{"formula": "oxidative addition reaction Rh(CH2CHCH2)(CO)2 + H2S → RhH(CH2CHCH2)(SH)(CO)2 in the gas phase", "xc": "ωB97X-D3(BJ)", "remark": "a species has a lower, rearranged form; the path may end in a higher isomer of the product", "Rh Hirshfeld charge (product) [e]": 0.31}
{"formula": "oxidative addition reaction RhCl(CO) + HBr → RhHBrCl(CO) in the gas phase", "xc": "ωB97X-D3(BJ)", "Rh Hirshfeld charge (product) [e]": 0.42}